First-principles data

compound; symmetry; case; theory; remark; result
CuNiRuNb; Pmmm; -; LDA (VWN); -; "density of states within about 0.2 eV of the Fermi level 0.288 states/eV per atom; mean Fermi velocity 3.601 10⁵ m/s"
TiSi3C4; P3m1; -; PBEsol; -; "lowest optical phonon at the zone centre (negative if imaginary) 106.5 cm⁻¹; mean lattice thermal conductivity at 300 K 125.1 W/(m K); lattice thermal conductivity across the c axis at 300 K 163.1 W/(m K); lattice thermal conductivity along the c axis at 300 K 49.14 W/(m K); mean lattice thermal conductivity at 300 K with a single isotope of each element 140.7 W/(m K); mean electronic relative permittivity 10.22"
BS; Fmm2; -; rev-vdW-DF2; -; volume 13.8 Å³/atom
AuHf; P4/nmm; -; rSCAN; doubtful; mean Fermi velocity 4.910 10⁵ m/s
w-BN; -; ε_[1-100] = +2.4%, uniaxial; r2SCAN; -; "energy relative to the unstrained cell 9.360 meV/atom; uniaxial stress, positive in tension 21.44 GPa"
Li4HgN2; R-3m; -; HSE06; -; computed smallest direct gap 2.246 eV
In2ZnCo6Sc3; C2/m; -; r2SCAN; -; formation energy -0.09 eV/atom
SnGaAlI6; R3; -; r2SCAN50; -; computed band gap 4.95 eV
PbSn2GeSe8; P2/m; +1.5% shear, axes [100] and [010]; HSE03; -; density of states within about 0.4 eV of the Fermi level 0.432 states/eV per atom
NiB4; R-3m; under biaxial strain of -1% in the (0001) plane; HSE06; -; "density of states within about 0.2 eV of the Fermi level 0.097 states/eV per atom; energy relative to the unstrained cell 1.867 meV/atom; mean in-plane stress, positive in tension -4.289 GPa"
AlBN2; R3m; at 4.5 GPa; WC; -; computed band gap 3.12 eV
TlLi2AsS4; I-42m; -; PBEsol; -; mean electron effective mass 1.44 m_e